- trigonal RuIr2Si6 in P-3m1, neutral Ir-site vacancy, 36-atom host supercell: DFT (PBEsol) DOS within ~0.4 eV of EF 0.353 states/eV per atom
- zirconium carbosulfide MAX phase, Hf-on-Zr substitution, site fraction 1/16: DFT-LDA DOS within ~0.4 eV of EF 0.230 states/eV per atom
- tetragonal Bi2Se in I4_1/amd, Te-on-Se substitution, site fraction 1/8: DFT (r2SCAN) DOS within ~0.4 eV of EF 0.282 states/eV per atom
- trigonal ZrTi2N3 in P-3m1, Mo-on-Zr substitution, site fraction 1/4: DFT (PBEsol) DOS within ~0.4 eV of EF 0.402 states/eV per atom
- hexagonal ruthenium(III) bromide (RuBr3) in P6_3/mcm, neutral Ru-site vacancy, 24-atom simulation cell, +1.2% equibiaxial strain parallel to (0001): rev-vdW-DF2 (remark: doubtful) DOS within ~0.4 eV of EF 0.862 states/eV per atom
- monoclinic CuAl7 in C2/m, Si-on-Al substitution (site 3 of 4), biaxial ε∥ = -3.6% in (001) ({111} in cubic indices), 3.57% Si: DFT (PBEsol) DOS within ~0.4 eV of EF 0.356 states/eV per atom
- hexagonal Ni2Al5 in P6_3/mmc, neutral Al-site vacancy (next to 6 Al and 6 Ni), 28-atom host supercell: DFT-LDA DOS within ~0.4 eV of EF 0.350 states/eV per atom
- trigonal SnGeSe4 in P-3m1, In-on-Sn substitution, site fraction 1/4: PBE+D3(BJ) (remark: doubtful) DOS within ~0.4 eV of EF 0.368 states/eV per atom
- orthorhombic palladium monogermanide: DFT (PBE) DOS within ~0.4 eV of EF 0.294 states/eV per atom
- trigonal HfZrTiN3 in P3m1: LAK DOS within ~0.4 eV of EF 0.327 states/eV per atom
- tetragonal SiGe2C in P-4m2, Ga-on-Si substitution, site fraction 1/8: GFN1-xTB (tight binding) DOS within ~0.4 eV of EF 0.205 states/eV per atom
- Ti2TaNbSi4 in Pmm2: r²SCAN+SOC DOS within ~0.4 eV of EF 0.465 states/eV per atom
- Zr5CuPb3 in P63/mcm, Au substituting for Cu, 1 in 4: DFT (PBE) DOS within ~0.4 eV of EF 0.791 states/eV per atom
- cubic ZrCu5 in F-43m, neutral Cu-site vacancy (16-fold site), 24-atom host supercell: DFT-LDA DOS within ~0.4 eV of EF 0.493 states/eV per atom
- hexagonal LiAg3 in P6_3/mmc, ε_biaxial = +3%, strain plane (0001): DFT (r2SCAN) (remark: doubtful) DOS within ~0.4 eV of EF 0.246 states/eV per atom
- SrIn2Ag in P4/mmm: DFT (r2SCAN) DOS within ~0.4 eV of EF 0.346 states/eV per atom
- A15 trichromium silicide, As-on-Si substitution, 25% As doping: TPSS DOS within ~0.4 eV of EF 0.714 states/eV per atom
- HfTiTe4 in P-3m1: r²SCAN+rVV10 DOS within ~0.4 eV of EF 0.308 states/eV per atom
- rhombohedral Ti2NbTa2C5 in R3m, N-on-C substitution (next to 3 Nb and 3 Ta), 6.67% N doping: DFT (PBEsol) (remark: doubtful: the average over energy may be far from the value at the Fermi level itself, and can even change the other way) DOS within ~0.4 eV of EF 0.291 states/eV per atom
- rhombohedral Ti2CN in R-3m, neutral O interstitial, 28-atom host supercell: DFT-LDA DOS within ~0.4 eV of EF 0.299 states/eV per atom
- orthorhombic Cs2HgGeCl6 in Amm2, neutral Cu interstitial, 30-atom host supercell: DFT (r2SCAN) DOS within ~0.4 eV of EF 0.050 states/eV per atom
- monoclinic Ag3Cu3AlSn in Pm, neutral Sn-site vacancy, 32-atom host supercell: DFT (PBEsol) DOS within ~0.4 eV of EF 0.310 states/eV per atom
- trigonal ZrFe6Si3Ge3 in P3m1: DFT-LDA (remark: not the ground state) DOS within ~0.4 eV of EF 0.980 states/eV per atom, DOS spin polarization near EF -44.07 %, maximum site-projected spin moment 1.162 μB
- tetragonal CsNa3 in P4/mmm: WC DOS within ~0.4 eV of EF 0.698 states/eV per atom
- trigonal TaNbN in P31m, O-on-N substitution (site 1 of 2), site fraction 1/9: DFT (r2SCAN) DOS within ~0.4 eV of EF 0.425 states/eV per atom
- monoclinic WReS2Se2 in Pm: PBE+D3(BJ) DOS within ~0.4 eV of EF 0.393 states/eV per atom
- FeCo2Pd3 in Cm: DFT (r2SCAN) DOS within ~0.4 eV of EF 0.756 states/eV per atom, DOS spin polarization near EF -67.75 %, maximum site-projected spin moment 3.148 μB
- trigonal MoSi3C4 in P3m1, Al-on-Si substitution (site 3 of 3), site fraction 1/12: r²SCAN+SOC (remark: doubtful: the average over energy may be far from the value at the Fermi level itself, and can even change the other way) DOS within ~0.4 eV of EF 0.267 states/eV per atom
- tetragonal TiVMnCo in P4mm: DFT (PBEsol) DOS within ~0.4 eV of EF 0.853 states/eV per atom, DOS spin polarization near EF 21.22 %, maximum site-projected spin moment 0.602 μB
- PdNb2S6, sheet: DFT-LDA DOS within ~0.4 eV of EF 0.167 states/eV per atom
- FeB-type hafnium monosilicide: DFT (PBE) DOS within ~0.4 eV of EF 0.288 states/eV per atom
- cubic TeS3 in Im-3m, Se-on-Te substitution, site fraction 1/8: AM05 DOS within ~0.4 eV of EF 0.568 states/eV per atom